According to r2SCAN+rVV10, rhombohedral Au2PtSn4 (#166) has a shear modulus of 10 GPa and a Young's modulus E of 30 GPa.
At the r2SCAN+rVV10 level, AgSbSe (Pnma) shows a shear modulus of 9 GPa and a Young's modulus E of 24 GPa.
At the r2SCAN+U level, monoclinic CoGe2MgO6 (#15) shows a shear modulus of 66 GPa and a Young's modulus E of 170 GPa.
At the r²SCAN level, A-site-ordered perovskite Cr4Cu3LaO12 shows a shear modulus of 126 GPa and a Young's modulus E of 319 GPa.